Relaxed structures from a DFT study of interstitial O near the interface of amorphous Al2O3 on amorphous SiO2

They can include metastable forms and reference structures, such as a clean host or a free molecule. Learned potentials proposed many of the starting structures, and made any amorphous part.

A periodic cell (Al52O148Si35), relaxed in r2SCAN:
235
Lattice="11 0 0 0 11 0 0 0 24.3453" pbc="T T T"
Al 2.099 8.87 0.043
O 0.798 1.926 0.231
O 3.852 9.367 0.217
Si 6.998 7.32 0.321
Si 8.894 5.214 0.422
O 3.152 6.096 0.36
Al 6.059 4.642 0.588
Al 10.475 2.908 0.844
O 1.717 10.437 0.832
Al 0.139 0.381 0.98
Al 9.814 7.854 1.099
O 7.733 4.33 1.212
O 8.015 8.3 1.184
O 9.543 1.482 1.281
O 6.051 6.372 1.277
Al 3.406 10.861 1.303
O 9.584 6.114 1.613
O 1.882 8.072 1.609
O 2.781 3.11 1.69
O 4.997 0.958 1.779
Al 2.477 6.462 1.902
O 5.478 3.912 2.055
Al 4.316 2.704 2.387
O 10.954 3.51 2.421
O 10.531 8.612 2.455
O 0.335 0.035 2.743
Al 8.54 1.234 2.674
O 1.298 5.45 2.703
Al 1.256 9.432 2.707
O 7.42 10.857 2.683
Al 7.42 9.093 2.791
Al 10.432 5.201 2.916
Al 1.655 3.62 3.043
Al 7.205 4.114 3.034
Al 5.452 6.744 2.962
O 5.871 8.4 2.975
O 3.073 10.276 2.985
O 7.188 2.298 3.192
O 3.702 6.506 3.235
Al 5.998 0.948 3.371
O 8.849 4.465 3.664
O 1.728 2.017 3.944
O 4.56 2.064 3.975
O 6.366 5.537 3.958
O 8.461 8.423 4.025
O 9.479 1.32 4.139
Al 0.269 1.076 4.174
Al 10.279 8.061 4.216
O 10.315 6.312 4.27
O 2.797 4.104 4.366
O 1.04 8.674 4.367
Al 3.852 10.392 4.571
O 5.595 10.79 4.658
Al 3.087 5.77 4.774
Al 3.155 2.382 5.085
Al 9.188 5.227 5.278
O 3.589 8.866 5.477
Al 9.291 2.258 5.612
O 10.903 2.947 5.56
O 0.25 10.939 5.589
O 3.019 0.549 5.653
Al 7.943 8.22 5.736
Al 6.25 5.94 5.777
Al 1.9 8.384 5.845
O 4.43 5.721 5.853
O 8.063 6.405 5.98
O 2.011 6.634 6.045
O 8.407 3.696 6.078
O 6.141 7.742 6.102
O 9.909 8.339 6.133
O 8.017 10.011 6.096
Al 6.56 0.024 6.202
O 6.674 1.693 6.477
Al 9.74 10.351 6.514
O 10.369 5.409 6.644
Al 1.642 0.143 6.654
O 3.524 3.008 6.739
Al 4.751 8.584 6.78
O 9.393 1.133 6.936
Al 10.989 3.833 7.043
O 6.121 4.62 7.062
Al 7.124 3.191 7.159
O 5.636 10.021 7.239
Al 4.353 4.572 7.309
O 1.744 9.469 7.315
Al 9.839 6.849 7.559
O 1.539 4.227 7.698
Al 1.837 5.949 7.741
O 1.302 1.429 7.786
O 10.217 10.373 8.249
Al 2.516 2.814 8.303
O 3.507 5.859 8.341
Al 10.529 1.245 8.407
O 10.151 3.06 8.418
O 0.467 6.904 8.431
O 4.037 8.722 8.443
O 8.794 8.064 8.486
O 8.747 5.636 8.71
O 7.363 3.258 8.963
O 4.255 3.614 9.013
Al 2.473 9.343 8.982
Al 5.738 9.559 8.967
Al 8.971 9.64 9.251
O 7.356 10.34 9.314
Al 8.998 4.001 9.362
Al 7.774 6.945 9.382
O 6.251 7.872 9.596
O 5.08 0.061 9.713
Al 5.842 3.619 9.862
O 1.936 2.695 9.989
O 2.455 10.816 9.964
Al 3.704 5.298 10.14
O 10.846 0.972 10.232
O 1.763 5.407 10.24
Al 0.703 6.83 10.212
O 1.926 8.165 10.261
O 5.638 5.261 10.399
Al 6.687 0.589 10.512
Al 1.599 1.188 10.845
O 8.303 1.183 10.935
O 9.801 4.118 10.907
O 9.506 9.811 10.88
O 5.92 2.369 11.122
O 7.815 6.705 11.119
O 4.029 6.838 11.101
Al 4.043 10.788 11.112
Si 9.649 0.358 11.246
Al 5.884 6.936 11.201
O 10.35 7.209 11.172
Al 1.525 3.916 11.326
Si 2.947 7.94 11.591
O 3.342 4.115 11.712
O 3.7 9.279 11.87
O 5.818 10.885 11.946
O 3.088 0.92 12.094
Si 9.084 7.035 12.139
O 0.948 2.304 12.236
O 7.605 3.949 12.229
Si 9.189 4.25 12.402
Si 6.449 2.932 12.611
O 0.916 4.879 12.678
O 2.006 7.323 12.726
O 10.168 0.569 12.761
O 6.042 7.745 12.759
O 9.28 5.716 13.05
O 8.606 8.199 13.152
Si 10.78 1.958 13.347
Si 3.73 4.003 13.304
O 9.726 3.149 13.425
O 5.337 3.843 13.355
Si 6.112 0.215 13.504
O 6.875 1.66 13.52
Si 1.668 5.958 13.573
Si 3.255 1.073 13.729
Si 7.102 8.384 13.783
O 3.139 2.661 14.024
O 3.103 5.296 14.062
O 6.934 9.991 14.107
O 4.673 0.461 14.198
O 2.155 0.199 14.516
O 0.726 6.465 14.76
O 0.143 1.698 14.892
O 6.997 7.713 15.252
Si 1.067 0.616 15.646
Si 0.024 6.522 16.191
O 0.277 10.347 16.214
O 9.837 5.426 16.362
O 10.364 7.977 16.473
O 1.799 1.321 16.877
Si 6.875 7.84 16.85
O 1.186 6.253 17.27
O 5.426 7.303 17.326
Si 10.712 9.309 17.316
O 7.13 9.416 17.3
O 7.827 6.714 17.511
O 8.229 1.169 17.589
Si 8.867 5.503 17.665
O 1.675 3.729 17.792
O 8.204 4.005 17.844
O 3.239 8.324 18.022
O 9.47 9.948 18.114
Si 7.997 10.582 18.083
Si 1.822 2.191 18.213
Si 1.891 5.247 18.295
O 3.454 5.679 18.319
Si 4.252 7.105 18.384
Si 8.019 2.532 18.519
O 0.726 8.919 18.501
O 3.258 1.967 18.925
O 9.789 6.027 18.894
O 6.501 2.284 19.082
Si 2.205 8.94 19.093
O 0.714 1.631 19.293
O 2.572 10.461 19.404
O 7.28 10.805 19.542
O 1.155 5.325 19.747
O 9.027 2.529 19.819
O 4.748 7.236 19.943
Si 3.294 0.757 20
Si 6.298 0.998 20.069
O 4.821 0.391 20.228
Si 10.684 5.828 20.223
O 2.346 8.022 20.42
Si 0.771 1.403 20.924
O 9.766 4.818 21.072
Si 9.579 3.249 21.179
O 10.911 7.041 21.226
Si 3.7 7.517 21.164
O 2.367 1.23 21.276
O 6.555 1.542 21.545
O 10.966 0.178 21.59
O 0.053 2.695 21.567
O 4.243 8.791 22.033
O 3.469 6.224 22.097
O 9.706 9.062 22.092
O 8.52 3.023 22.375
Si 10.86 7.979 22.52
O 8.55 0.445 22.739
Si 7.607 1.748 22.723
Si 9.89 10.556 22.657
O 1.338 8.544 22.905
O 2.602 3.926 23.283
Si 3.553 5.226 23.393
Si 4.997 9.254 23.365
O 5.725 10.656 23.436
O 5.086 4.687 23.554
O 6.09 8.101 23.649
O 7.904 6.193 23.896
O 10.356 7.326 23.91
O 6.718 2.109 24.045
O 9.984 4.228 24.202
O 10.356 10.33 24.188
Al 5.343 1.098 24.274
O 3.564 1.23 24.264
Al 2.415 2.578 24.319

A periodic cell (Al104O297Si70, charge +2), relaxed in HSE06:
471
Lattice="11 11 0 -11 11 0 0 0 24.3453" pbc="T T T"
Al 1.942 9.072 0.009
O -6.79 13.218 0.014
Al 2.144 19.848 0.001
Al 2.472 2.863 0.119
Al -5.467 11.978 0.09
Al 5.454 11.968 0.107
Al 2.561 13.788 0.078
Si 7.02 7.362 0.168
O 1 12.967 0.216
O 0.97 1.971 0.268
Si -3.932 7.418 0.337
O -7.033 8.886 0.286
O 3.888 8.885 0.271
O 3.077 17.094 0.32
Si -2.29 16.082 0.35
Si -2.132 5.187 0.482
O 3.037 6.001 0.471
O 4.196 13.139 0.455
Al 5.979 15.809 0.628
O -8.818 10.548 0.65
Al -5.276 15.682 0.661
Al -0.477 2.863 0.8
O 2.322 10.689 0.783
Al -0.46 13.802 0.78
Al -10.495 11.331 0.858
Al 0.613 11.391 0.988
O -6.006 13.916 1.018
O 5.987 6.503 1.109
O -3.552 15.305 1.098
Al -1.195 18.683 1.125
O -1.294 1.383 1.241
O -3.36 4.362 1.226
O -4.987 6.525 1.243
O 8.039 8.246 1.161
Al -1.149 7.721 1.299
O -2.914 8.269 1.321
O -1.19 12.289 1.318
O -1.555 16.96 1.544
O 1.754 8.144 1.587
Al 3.763 10.119 1.617
Al -7.326 10.186 1.571
O 1.825 19.085 1.59
O -1.441 5.995 1.744
O 5.174 11.169 1.741
O -5.956 11.285 1.692
O 2.639 3.36 1.813
O 2.632 14.434 1.761
Al 2.345 6.504 1.944
Al 2.425 17.425 1.872
Al 4.209 13.846 2.148
O 5.425 15.065 2.116
O -0.033 14.515 2.314
O -0.063 3.58 2.363
Al 8.55 12.202 2.533
O -10.497 10.815 2.609
Al -2.432 12.17 2.554
O -5.579 15.617 2.556
O -0.523 19.362 2.559
O -0.494 8.536 2.66
Al 7.423 9.035 2.745
O -3.541 10.817 2.703
O 7.525 10.788 2.741
O 0.606 10.857 2.697
Al -6.865 14.383 2.731
Al 5.372 6.682 2.801
Al -0.621 16.132 2.818
O 1.213 16.524 2.761
Al -3.604 9.078 2.87
Al 1.254 9.205 2.949
Al -3.76 15.02 2.92
Al 1.154 20.138 2.884
Al -3.896 4.085 3.026
Al -5.596 6.765 2.967
O 5.882 8.312 3.025
O -5.19 8.434 3.021
O -3.886 13.231 2.959
Al -0.661 5.107 3.109
O 1.294 5.532 3.075
O 7.124 13.221 3.066
Al 1.557 14.682 3.127
Al 1.512 3.636 3.198
O 3.634 6.585 3.228
O 3.102 9.824 3.222
O -7.993 9.886 3.173
Al -5.106 11.869 3.204
O 3.643 17.507 3.232
Al 5.949 11.824 3.255
O -2.151 15.258 3.497
O 4.409 12.941 3.649
O -2.229 4.227 3.795
O -6.491 13.014 3.765
Al 0.301 0.862 3.989
O -1.392 1.425 3.961
O -4.627 5.588 3.95
O -1.455 12.293 4.033
O 1.562 13.059 4.045
O 1.597 2.034 4.081
O 8.404 8.467 4.072
Al 0.29 11.877 4.068
O -4.294 16.621 4.116
O 3.034 4.02 4.204
O -2.613 8.482 4.159
O -0.914 6.337 4.31
O -0.774 17.121 4.256
Al -0.876 18.848 4.324
Al -0.822 8.065 4.397
O 2.75 15.096 4.404
O 1.01 8.546 4.579
O -5.461 10.808 4.64
O 0.849 19.534 4.562
Al 2.936 5.772 4.716
Al -7.141 10.219 4.669
Al 3.877 10.263 4.731
O 5.571 10.825 4.707
Al 3.024 16.767 4.8
Al -7.799 13.237 5.048
Al 3.129 13.351 4.999
Al -1.614 2.78 5.108
O -3.287 17.065 5.099
O -0.127 3.755 5.2
Al -1.752 15.906 5.176
O -0.387 14.433 5.423
Al -1.851 5.359 5.451
O -10.8 10.915 5.508
Al -1.717 13.283 5.463
O -7.503 8.774 5.634
O 0.222 10.898 5.568
O -8.014 11.465 5.62
O 2.984 11.507 5.634
O 4.381 5.671 5.723
O 3.661 8.775 5.705
Al -4.797 5.968 5.78
Al 7.891 8.449 5.763
O 4.396 16.704 5.831
Al -3.163 8.274 5.85
O -2.844 14.551 5.886
Al -4.904 16.935 5.911
O -3.049 6.48 6.023
Al 1.94 8.306 6.024
O 8.043 10.24 6.036
Al 1.815 19.307 5.992
O -2.565 3.852 6.169
O 2.009 6.566 6.15
O -4.956 7.758 6.173
O -1.165 8.427 6.238
O -3.068 10.079 6.179
Al -4.562 11.031 6.226
Al 6.484 11.124 6.243
O 1.947 17.57 6.156
O -1.456 18.933 6.182
O 6.304 7.656 6.4
Al 9.604 10.993 6.366
Al -1.329 10.402 6.528
O -1.34 1.703 6.575
Al -9.424 11.128 6.624
O -4.567 12.657 6.65
O 6.638 12.75 6.611
Al 1.598 11.13 6.663
O -7.466 13.973 6.661
O 3.492 13.98 6.692
O -1.014 16.427 6.748
O -0.668 5.666 6.781
O -1.555 12.231 6.815
Al -0.022 4.074 6.943
Al -6.331 8.52 6.928
Al 4.806 8.521 7.013
O 6.096 15.623 7.039
Al -0.131 14.967 7.065
O -4.936 15.629 7.086
Al -3.969 14.147 7.15
Al 7.173 14.253 7.187
Al 4.286 4.568 7.259
O -5.475 10.01 7.258
O 5.731 9.979 7.287
Al 4.342 15.548 7.278
O -9.389 9.496 7.382
O 1.727 9.487 7.405
O 1.595 4.268 7.56
O 1.466 15.241 7.644
O 1.296 1.503 7.668
O 1.232 12.48 7.715
Al -1.237 17.9 7.688
Al -1.111 7.04 7.755
Al 1.832 16.927 7.916
Al 1.861 5.961 7.986
O 9.963 10.806 8.09
Al 2.509 2.84 8.214
Al 2.466 13.83 8.236
Al -0.43 1.544 8.339
O 3.648 5.988 8.254
O -0.88 10.509 8.257
O 3.544 16.871 8.324
O -0.78 3.311 8.398
Al -0.52 12.338 8.384
O -0.954 14.143 8.401
O -2.262 8.208 8.549
O -7.058 8.778 8.546
O 0.4 17.904 8.467
O 0.502 7.024 8.593
O 4.04 8.845 8.596
O -2.149 19.224 8.628
O -2.284 5.796 8.761
O -2.415 16.789 8.758
O -3.682 14.322 8.937
Al -8.612 9.412 9.046
Al -5.326 9.662 9.002
O 7.401 14.366 8.981
O 4.265 14.633 8.978
O -6.768 14.687 8.954
Al 2.425 9.366 9.104
Al 5.737 9.7 9.077
Al 8.972 9.861 9.217
Al -2.095 9.776 9.296
O -3.717 10.441 9.342
Al -2 4.169 9.353
Al -3.283 7.072 9.407
O 7.344 10.472 9.386
Al -2.103 15.119 9.351
Al -3.227 18.152 9.503
O -4.819 7.963 9.59
O 6.231 8.011 9.694
O -5.978 11.179 9.708
O 5.09 11.256 9.697
Al -5.188 14.689 9.839
Al 5.845 14.696 9.838
O 1.944 2.773 9.892
O 1.88 5.441 9.902
O 1.914 13.755 9.931
O -8.617 10.912 9.951
O 2.412 10.892 9.972
Al 3.791 5.409 10.065
Al 3.722 16.346 10.121
O 1.746 16.466 10.1
O -0.139 1.199 10.157
O -0.191 12.089 10.211
Al 0.638 17.876 10.268
O 1.84 19.219 10.298
Al 0.72 6.795 10.442
O 1.919 8.189 10.435
O -5.364 16.338 10.378
O 5.606 16.332 10.383
Al -4.363 11.695 10.527
Al 6.699 11.75 10.552
O 9.648 10.012 10.79
Al -9.407 12.323 10.819
Al 1.562 12.273 10.828
O -1.244 4.249 10.914
O -1.533 9.953 10.902
O -2.742 12.298 10.925
O -1.31 15.25 10.888
O 8.325 12.32 10.952
O -3.265 6.791 11.13
O -0.75 7.382 11.113
Al -7.007 10.873 11.093
Al 4.048 10.941 11.071
O -5.107 13.463 11.118
O 5.951 13.486 11.133
O 3.965 17.891 11.088
Al 1.581 4.061 11.159
O 4.013 6.867 11.176
Al -5.18 7.015 11.189
Si -1.387 11.497 11.244
Si 9.707 11.552 11.193
O -3.234 17.793 11.205
O -0.715 18.304 11.206
Al 5.869 7.006 11.279
Al 1.525 14.988 11.262
O 3.325 4.187 11.647
Si 2.905 19.007 11.598
Si 3.03 8.061 11.685
O 3.857 9.376 11.73
O 3.315 15.186 11.674
O -7.343 9.354 11.81
O -5.236 10.968 11.939
O 5.828 11.012 11.945
O 1.019 5.539 12.132
Si -1.979 7.17 12.11
O -7.972 12.01 12.055
O 3.067 12.02 12.057
O 0.98 2.607 12.183
O 0.937 13.424 12.194
Si -1.954 18.127 12.208
O -3.407 4.042 12.332
O -3.435 15.019 12.301
Si -1.843 4.39 12.412
Si -1.858 15.349 12.411
O 0.892 16.047 12.523
Si -4.595 13.997 12.627
Si 6.43 14.019 12.649
O -0.704 0.784 12.679
O -5.053 7.841 12.72
O -0.844 11.708 12.745
O 1.991 18.428 12.771
O 6.001 7.779 12.851
O -1.721 5.863 13.021
O 2.228 7.647 13.012
O -2.48 8.328 13.105
O -1.753 16.799 13.089
Si 3.67 4.028 13.248
O -2.437 19.304 13.195
Si -0.145 2.166 13.323
Si -0.209 13.078 13.335
O -5.729 14.91 13.336
O 5.287 14.919 13.346
Si 3.685 15.061 13.279
O -1.174 3.37 13.441
O -1.248 14.274 13.415
Si 1.679 6.186 13.486
Si -4.951 11.263 13.507
Si 6.08 11.292 13.521
O -4.199 12.714 13.528
Si 1.622 17.03 13.546
O 6.837 12.742 13.555
Si -7.797 12.11 13.696
Si 3.218 12.136 13.695
Si -3.981 8.434 13.752
Si 7.062 8.444 13.859
O 2.945 5.277 13.971
O -7.899 13.695 13.985
O 3.097 13.72 13.992
O 3.035 16.337 14.027
O -4.169 10.025 14.126
O 6.86 10.053 14.143
O -6.396 11.497 14.181
O 4.626 11.53 14.179
O -8.922 11.21 14.397
O 2.096 11.226 14.393
O 0.615 6.365 14.65
O 0.66 17.436 14.747
O 0.227 1.852 14.852
O 0.183 12.802 14.867
O -4.044 7.623 15.142
O 7.01 7.757 15.317
Si 1.033 11.616 15.557
Si -9.941 11.667 15.575
O 0.164 10.36 16.021
Si 0.011 6.462 16.14
O 0.177 21.45 16.112
Si 0.033 17.502 16.218
O -1.164 5.378 16.387
O -0.582 7.941 16.407
O -1.183 16.447 16.419
O -0.504 18.996 16.525
Si -4.145 7.745 16.741
O 1.828 12.177 16.818
O -9.078 12.269 16.778
Si 6.874 7.812 16.923
O -3.905 9.337 17.08
O 1.196 6.152 17.175
O -5.569 7.169 17.23
Si -0.316 9.333 17.177
O 1.211 17.148 17.243
Si -0.216 20.391 17.277
O -3.164 6.669 17.437
O 5.419 7.262 17.36
O 7.136 9.373 17.39
O -2.9 12.137 17.525
O 8.197 12.12 17.573
O -3.178 17.678 17.575
Si -2.141 5.46 17.685
O 1.751 14.605 17.683
Si -2.137 16.465 17.737
O 1.696 3.634 17.782
O -2.765 3.949 17.884
O -7.771 8.158 17.886
O 3.175 8.242 17.943
O -1.6 9.929 17.936
Si -3.098 10.507 17.898
O -2.795 14.956 17.911
Si 1.932 2.095 18.147
O 9.517 9.93 18.095
Si 8.039 10.543 18.112
Si 1.948 13.082 18.126
Si 1.865 5.167 18.25
Si 1.929 16.111 18.225
O 3.489 16.537 18.245
O 3.422 5.61 18.277
Si -6.741 6.971 18.286
Si 4.194 7.046 18.357
O 0.739 9.102 18.361
O 0.904 20.212 18.412
Si -2.9 13.449 18.547
Si 8.066 13.465 18.537
O 3.415 12.87 18.772
O -7.64 12.923 18.887
O -1.282 6.005 18.953
Si -8.629 8.962 18.977
Si 2.192 8.96 18.995
O -1.205 16.965 18.974
O 0.833 1.431 19.167
O 6.596 13.255 19.209
O -7.918 10.363 19.272
O -3.916 10.576 19.291
O 0.894 12.55 19.26
O 2.731 10.415 19.363
O -4.242 13.203 19.447
O 7.428 10.767 19.607
O -1.694 13.363 19.648
O 1.089 5.263 19.679
O 1.19 16.15 19.672
O -1.871 2.36 19.783
O -6.263 7.142 19.843
O 4.608 7.187 19.929
Si 3.468 11.721 19.913
Si -7.531 11.738 19.989
Si -0.374 5.679 20.25
O 4.967 11.338 20.21
Si -4.506 11.779 20.193
Si 6.441 11.938 20.156
Si -0.251 16.641 20.238
O 2.209 8.04 20.331
O 2.388 19.06 20.328
O -6.055 11.653 20.543
Si 0.853 1.266 20.794
Si 0.996 12.294 20.868
O -1.289 4.608 21.038
Si -7.292 7.458 21.066
Si 3.534 7.51 21.111
Si -1.323 14.012 21.092
O -1.139 15.581 21.052
Si -1.311 3.029 21.155
O -8.589 12.039 21.199
O 2.596 12.264 21.196
O 0.062 17.748 21.338
O -0.054 0.097 21.422
O 0.233 2.613 21.408
O -0.138 6.767 21.394
O 0.396 10.921 21.486
O -3.803 11.589 21.615
O 0.109 13.428 21.584
O 6.705 12.385 21.664
O -6.634 8.617 21.992
O 4.166 8.719 21.982
O 3.421 17.182 21.994
O 3.254 6.252 22.063
O -1.078 19.861 22.074
O -1.061 8.956 22.24
O -2.493 13.729 22.169
O -2.172 2.587 22.448
Si -0.041 7.74 22.647
Si 10.071 10.371 22.578
Si 0.033 18.779 22.552
Si -0.555 10.4 22.682
O 8.611 11.01 22.782
Si -3.004 12.326 22.775
Si 7.804 12.398 22.82
O 1.474 8.23 22.939
O 1.508 19.374 22.86
O -1.707 11.425 23.073
O 2.605 14.968 23.208
O 2.439 4.045 23.258
Si -6.022 9.18 23.339
Si 4.883 9.175 23.318
O -5.876 10.746 23.34
O 5.141 10.732 23.335
Si 3.535 16.273 23.33
Si 3.409 5.324 23.37
O 6.259 8.327 23.526
O 5.092 15.825 23.546
O -6.029 15.899 23.505
O -4.633 8.398 23.666
O -3.063 17.212 23.805
O -3.055 6.24 23.965
O -0.467 18.259 23.999
O -0.239 21.303 24.043
O -0.577 7.252 24.101
O 0.196 10.151 24.145
O -3.874 12.525 24.113
O -1.091 4.182 24.223
O 7.032 12.633 24.224
O -1.257 15.008 24.191
